First-principles data

| Formula | Symmetry | Theory | Result |
|---|---|---|---|
| LaFeNi | Imma | r2SCAN | largest local spin moment inside an integration sphere 2.74 μ_B; energy of the lowest competing magnetic order relative to the lowest altermagnetic order -275 meV per magnetic atom |
| SrCuF4 | Cmc21 | r2SCAN | formation enthalpy -3.0 eV/atom |
| LiBaP | P63/mmc | r2SCAN+SOC | spin-orbit split-off energy 0.085 eV; valence-band spin splitting 0.00 meV; valence-band spin-splitting constant 0.00 eV Å; conduction band spin-splitting energy 0.00 meV; linear spin-splitting coefficient of the conduction band 0.00 eV Å |
| Mo2P3 | C2/m | r2SCAN | DOS at the Fermi level 0.30 per eV per atom |
| VCrFe14 | Cmmm | r2SCAN+SOC | total spin magnetisation (μ₀M_spin) 1.90 T |
| Na2CeNpS4 | P2/m | r2SCAN | formation enthalpy -2.0 eV/atom |
| RbPuVCl6 | P-31c | r2SCAN+U+rVV10 | closest V–Cl contact distance 2.50 Å; closest Pu–Cl contact distance 2.72 Å; closest Rb–Cl contact distance 3.23 Å |
| CsPu2Cl5 | Immm | r2SCAN+rVV10 | electron density-of-states effective mass 0.60 m₀; N_c at 300 K 1.2e+19 cm^-3; gap to the next-higher conduction band in the same spin channel 0.13 eV; ΔE from CBM to opposite-spin CBM 0.40 eV; effective mass of holes 9.2 m₀; m_dh* 8.6 m₀ |